With r²SCAN+rVV10, we obtain for La1 Ni1 S5 Y1 (P21/m) a magnetic moment of 0.00 μB per atom.
Calculations on O15 Pd1 Te7 (P1) with HSE06+D3 yield a volume of 15.0 Å³ per atom.
Calculations on Si1 Ti8 (P6/mmm) with DFT-r2SCAN yield a formation energy of -0.14 eV per atom.
With DFT-r2SCAN, we obtain for ordered Ba0.5Sr1.5Fe3O6Te (C2/m) a volume of 20.0 Å³ per atom.
With G0W0 with spin-orbit coupling, we obtain for bismuth zinc titanate (Cm) a theoretical band gap of 2.80 eV.
With DFT-r2SCAN, we obtain for Al5 Mg1 Ni1 (Cmcm) a magnetic moment of 0.00 μB per atom.
Calculations on Cu1 F5 Mg3 Sb1 (P21) with r²SCAN+rVV10 yield a volume of 13.2 Å³ per atom.
With r²SCAN+U, we obtain for Cu2 O3 Pd1 (C2/c) a shear modulus of 37 GPa and a Young's modulus of 105 GPa.
With DFT-r2SCAN, we obtain for antiperovskite Mn3RhN (Pm-3m) a formation energy of -0.51 eV per atom.
Calculations on B1 Ni1 Sb2 (P-4m2) with r²SCAN+rVV10 (remark: the magnetic order is undecided) yield a magnetic moment of 0.01 μB per atom.
With DFT-r2SCAN, we obtain for Hf3 Tc4 W2 Zn1 (P4/mmm) a bulk modulus of 214 GPa.
Calculations on Be1 Co4 Fe2 Ni1 (P4/mmm) with DFT-r2SCAN yield a volume of 10.6 Å³ per atom.
With DFT-r2SCAN, we obtain for Ca2La2O5 (C2/m) a formation energy of -3.38 eV per atom.
With DFT-r2SCAN, we obtain for MgZnBeO3 (Cc) a theoretical band gap of 3.61 eV.
With DFT-r2SCAN, we obtain for MgBeZrSiN4 (Pc) a formation energy of -1.35 eV per atom.
Calculations on TiNiPd6Te (I4/mmm) with DFT-r2SCAN (remark: the magnetic order is undecided) yield a magnetic moment of 0.15 μB per atom.